We ran r2SCAN+rVV10 on the reaction Si-H* + MoO2Br2 → Si-(MoO2Br2·H)* on H-passivated Si(100)-2×1 with each dimer atom bonded to one H (lateral cell area: 1.18 nm²) and found that its newly formed H-Mo bond length in the product is 1.69 angstrom and its newly formed O-Si bond length in the product is 1.66 angstrom.